{"formula": "amorphous indium gallium oxide with an atomic In:Ga ratio of 2:1", "case": "In atom (bonded to 5 O and 1 H; to 6 O without the defect; 2.00 Å from the defect) at interstitial H (charge -1; as H on metal; nearest metals In at 2.0 Å, In at 2.0 Å, Ga at 3.0 Å, Ga at 3.2 Å and In at 3.5 Å)", "xc": "LAK on r2SCAN geometries", "remark": "such values missed their lab check, which had only other elements; a learned potential made the glass; usually not the lowest form at this charge; includes a lasting rearrangement of the glass", "¹¹⁵In quadrupolar coupling constant C_Q [MHz]": 203}
{"formula": "Si2Cl6 adsorbed on Co/Si-terminated CoSi(100) precovered with 2.6 Me-amd per nm²", "case": "1.56 nm² cell, Me-amd: N,N'-dimethylacetamidinate", "xc": "RPBE//rev-vdW-DF2", "remark": "the same calculation in rev-vdW-DF2 missed its lab check on clean surfaces; an adsorbed state may be short-lived; the clean surface's cell may differ in width", "ΔΔE_ads vs. clean surface (positive = weaker binding) [eV]": 1.96}
{"formula": "O vacancy in the vicinity of the a-SiO2/a-Hf0.5Zr0.5O2 interface", "case": "at a depth of 0.3 Å in amorphous Hf0.5Zr0.5O2 from interface 1", "xc": "HISS", "remark": "one site in one model; a metastable level in HSE06; the same calculation in HSE06 missed its lab check", "(+1/0) charge transition level above the a-Hf0.5Zr0.5O2 VBM [eV]": 3.02}
{"formula": "reaction Ru(dmpd)2* → Ru(dmpd)* + dmpd* on Ru(0001) precovered with 7.5 NH per nm²", "case": "1.59 nm² cell, dmpd: 2,4-dimethylpentadienyl", "xc": "harmonic transition-state theory on r2SCAN+rVV10//rev-vdW-DF2", "remark": "the same calculation in rev-vdW-DF2 missed its lab check on clean surfaces' barriers; the layer has a lower arrangement that the search missed; the saddle has no imaginary mode on a rigid slab; the saddle is mainly another motion than the bond's breaking; may be too fast, as any rise to the separated fragments isn't counted", "log10(kf/s⁻¹) at 200 °C": -3.6, "log10(kf/s⁻¹) at 300 °C": -0.8, "log10(kf/s⁻¹) at 400 °C": 1.1, "log10 of the reactive sticking coefficient at 300 °C, neglecting site blocking by the layer": -13.6}